DFT results

cubic Fe(110) on a ferroelectric orthorhombic HfO2(110) substrate
functional: r2SCAN+rVV10 with HSE06 band edges
remark: this method failed a lab check: a barrier's change between two metals on one substrate
electron barrier: 2.19 eV
hole barrier: 3.85 eV

α2-Ti3Al(10-10) on hexagonal BN(0001), fit 2
functional: r2SCAN+rVV10
remark: this method failed a lab check: work of separation
work of separation: 0.617 J/m²